DFT results

half-Heusler HfNiSi / DFT-r2SCAN / theoretical VBM–CBM gap 0.87 eV